compound	symmetry	system	theory	remark	result
CuNpTe<sub>2</sub>	P2<sub>1</sub>/c, no. 14	-	LDA+SOC	-	electronic DOS in a window of about ±0.4 eV centered on the Fermi energy 1.532 states/eV per atom; largest atomic spin magnetic moment 3.440 Bohr magnetons; largest absolute orbital contribution to an atom's magnetic moment 3.648 Bohr magnetons
CdMg<sub>7</sub>O<sub>8</sub>	R-3m, no. 166	keeping the Mg<sub>7</sub>ZnO<sub>8</sub> lattice	r2SCAN	-	CBM effective mass 0.76 m0
Ru5Co3	Im-3m	-	AM05	doubtful	net magnetization 0.39 μ_B/atom
Cu<sub>4</sub>CoW	F-43m, no. 216	-	r2SCAN	-	electronic DOS in a window of about ±0.2 eV centered on the Fermi energy 0.379 states/eV per atom; spin polarization P close to the Fermi level 14.39 %; largest atomic spin magnetic moment 1.800 Bohr magnetons
C<sub>5</sub>H<sub>8</sub>N<sub>4</sub>O<sub>4</sub>	Cc, no. 9	-	SevenNet-0+D3(BJ) (machine-learned potential)	without LO-TO splitting	highest Γ-point phonon frequency 3422 1/cm
Al<sub>2</sub>InN<sub>2</sub>As	P3m1, no. 156	keeping the GaAl<sub>2</sub>N<sub>2</sub>As lattice	HSE06	-	calculated energy gap 0.00 eV
PdIrLaSb<sub>2</sub>	P4/nmm, no. 129	-	TASK	-	electronic DOS in a window of about ±0.2 eV centered on the Fermi energy 0.357 states/eV per atom
Bi<sub>2</sub>Sc<sub>2</sub>K<sub>2</sub>S	I4/mmm, no. 139	-	rVV10	without LO-TO splitting	highest Γ-point phonon frequency 389 1/cm
Mn<sub>3</sub>V<sub>6</sub>TiZr<sub>2</sub>	Immm, no. 71	uniaxially strained by +1% along [001], zero transverse strain	PBEsol	-	calculated energy gap 0.00 eV
Sb2Ga2S5Se	C2	-	r2SCAN	-	volume 26.0 Å3/atom
In<sub>2</sub>Sc<sub>2</sub>Ga<sub>3</sub>N<sub>7</sub>	I4/mmm, no. 139	-	PET-OMat-S (machine-learned potential)	-	elastic constant C<sub>44</sub> 133.4 GPa; ν<sub>VRH</sub> 0.242; polycrystalline longitudinal elastic wave velocity v<sub>l</sub> 6.998 km s⁻¹; S-wave velocity of the polycrystalline material 4.080 km s⁻¹; Debye characteristic temperature from elastic data 599.2 K
In<sub>3</sub>AlRh<sub>2</sub>Ir<sub>2</sub>Fe<sub>4</sub>Hf<sub>4</sub>	Fmm2, no. 42	-	HSE06	doubtful	calculated energy gap 0.64 eV